First-principles data

r²SCAN+rVV10 gives a Mo atom (in ClMoO2; bonded to 2 O and Cl, and to Ge of the surface) of the adsorbed product of the step Ge-H* + MoO2Cl2 → Ge-MoO2Cl* + HCl on Ge(111) slab with every first-layer Ge singly terminated by H (at a coverage of 0.80/nm²) (remark: the product may have lower forms) a molybdenum–oxygen bond length of 1.69 Å, a molybdenum–chlorine bond length of 2.26 Å, a Mo(adsorbate)-Ge(surface) bond distance of 2.57 Å and a Δz above the uppermost heavy atom of the adsorbate-free surface of 2.5 Å.